At the PBEsol (partly with r2SCAN force constants) + T-matrix and Boltzmann transport level, a N-for-As substitution (N_As) in ZB gallium arsenide (BTE-RTA at 300 K, neutral defect density of 1e20 cm^-3) (remark: the same calculation in r2SCAN missed its lab check) shows a frequency up to which the spectral thermal conductivity integrates to 50% of κ_lat of 1.4 THz and a phonon mean free path ℓ at which the normalised accumulated κ is 50% of 260 nm. At the HSE level, F on O's site in monoclinic HfO2 (P21/c) (charge 0, spin 1/2, on the O site with 3 Hf at a mean 2.08 Å, about C1 symmetry, nucleus: Hf with 7 O at 2.05 to 2.24 Å, 3.38 Å from the atom with the most spin) shows an integrated spin magnetization in the atom's Voronoi volume of 0.029 electrons, a s-orbital spin population in the atom's PAW sphere of 0.001 electrons and a d-projected spin magnetization within the atom's PAW sphere of 0.028 electrons. At the CCSD(T)//PBE0-D3(BJ) level, the gas-phase reaction GeMe3(NEt2) → GeMe2(NEt2) + Me shows a BDE at 298 K of 324.0 kJ mol⁻¹. At the r²SCAN level, a defect pair of a Mg-for-Si substitution and a H interstitial defect (Mg_Si–H_i) in β-silicon nitride (charge -1, C1 symmetry, atom: the defect's H, with 1 N as neighbours) (remark: further local modes may be missing) shows an Einstein frequency along the stiffest axis (all other atoms fixed) of 2849 1/cm, an Einstein-oscillator wavenumber ν̃_E for one atom vibrating along its second-stiffest axis in an otherwise rigid lattice of 1331 1/cm and an Einstein-oscillator wavenumber ν̃_E for one atom vibrating along its axis of smallest force constant in an otherwise rigid lattice of 1033 1/cm. According to harmonic transition-state theory on r2SCAN+rVV10//rev-vdW-DF2, the reaction CH3C(CH)CH2* → CH3C(CH)CH* + H* on Mo(321) (remark: the same calculation in rev-vdW-DF2 missed its lab check on barriers) has a 200 °C forward rate constant, log10(k/s⁻¹) of 9.0, a 300 °C forward rate constant, log10(k/s⁻¹) of 9.7, a 400 °C forward rate constant, log10(k/s⁻¹) of 10.2 and a log10 of the reverse rate constant in s⁻¹ at 300 °C, per site at unit coverages of 1.7. According to RPBE//rev-vdW-DF2, the splitting of adsorbed Ta(NH2)I into adsorbed Ta(NH)I and one hydrogen adatom on the nitrogen-terminated (10-11) plane of epsilon-phase TaN has an activation energy from the adsorbed reactant of 0.98 eV. At the r2SCAN+rVV10 level, an N atom (in C8H12HfNO2; bonded to 2 C and Hf) of the adsorbed product of the step O-Hf(C5H5)(NMe2)2* + HCOOH → O-Hf(C5H5)(NMe2)(O2CH)* + HNMe2 (earlier: HfCp(NMe2)3 binds at O-H and loses NMe2 as HNMe2) on low-cristobalite SiO2 (101) facet terminated by single silanols at 4.9/nm² (θ = 0.61 nm⁻²) (remark: the product may have lower forms) shows a smallest bond length d(N–C) of 1.44 Å, a maximum bond distance r_max(N–C) of 1.46 Å, an interatomic distance between bonded N and Hf atoms of 2.01 Å and a perpendicular height above the outermost heavy atom of the adsorbate-free substrate of 1.9 Å. At the LAK on r2SCAN geometries level, an O atom (bonded to 2 In and 1 Zn at 1.99 to 2.09 Å) in amorphous InGaZnO4 of low density (4.75 g/cm³) (defect-free, quenched sample 7) (remark: such values missed their lab check; a learned potential made the glass) shows a ¹⁷O quadrupolar coupling constant C_Q of 4.17 MHz. According to rev-vdW-DF2 on r2SCAN+rVV10 geometries, a lone Cl2 molecule on substrate-free graphene with a C6 ring vacancy whose 6 perimeter carbon sites are occupied by nitrogen (remark: r2SCAN+rVV10 missed its lab check on the few such cases measured; partly strain, at r2SCAN+rVV10's lattice constant) has a permeation transition-state energy relative to the gas phase of 0.83 eV, an activation barrier Ea for the physisorbed species to penetrate the sheet of 1.22 eV and a maximum energy along the penetration path relative to the in-pore well of 0.53 eV. At the GGA-PBEsol level, randomly distributed C interstitials in cobalt disilicide (Fm-3m) (2.9 per 100 host sites, initial site from a DFT search) (remark: the interstitials may not be on their most stable site) shows an atomic RMSD from ideal lattice sites of 0.14 Å, a largest principal strain against the perfect crystal at equal volume (in any cell, uncertain by up to 2 points) of 1.9 %, a mean coordination number (CN) of an interstitial with Si atoms of 2 and a mean coordination number (CN) of an interstitial with Co atoms of 2. According to r2SCAN+rVV10, a single Al adatom at a close-packed step of Cu(100) (remark: this method missed its lab check on metal adatoms) has an adsorption energy at the base of the step, with respect to an isolated atom (negative means binding) of -4.234 eV. According to HSE06+rVV10 on r2SCAN+rVV10 geometries, one Bi atom on free-standing graphene with a four-atom hole (one C and its three neighbours) (remark: not checked against measurements; assumes that the spin changes freely) has a penetration barrier through the sheet from the landing site of 2.21 eV. At the rev-vdW-DF2 level, a (110)-oriented surface of nickel disilicide (Fm-3m) (remark: not checked against measurements; in this method the crystal is unstable against its neighbouring phases) shows a surface formation energy of 1.3 J m⁻². According to LC-ωPBE-D3(BJ)/SMD//B3LYP-D4, the bond-cleaving attack of water, assisted by F⁻, on the Si–N bond of the Si3N4 cluster model Si(NH2)3-NH2 in the aqueous phase (3 extra explicit H2O, [etchant] = 1 M, associative pathway) (remark: this method missed its lab check; ωB97M-V's Si-N barriers are far below those from measured etch rates) has a Gibbs energy of activation at 25 °C taken as the largest increase from the reactants or any preceding minimum of 92.1 kJ mol⁻¹ and a log10 of the Eyring rate constant per bond (s⁻¹) at 25 °C and 1 M etchant of -3.3. According to ωB97M-V/SMD//B3LYP-D4 with 12 explicit outer waters, aqueous [Zn(NCS)(H2O)5]⁺ (octahedral, singlet, ligand bound by 1 N; ligand, in any protonation state: thiocyanate) has a net IAO charge on the outer-sphere waters of 0.40 e. According to ωB97M-V//ωB97X-D3(BJ), the gas-phase dissociation CH2tBu⁺ (rearranged) → CH3C(CH)(CH3)2⁺ (rearranged) + H (parent molecule: neopentyl radical) (remark: not checked against measurements) has a dissociation energy at 0 K of 3.28 eV.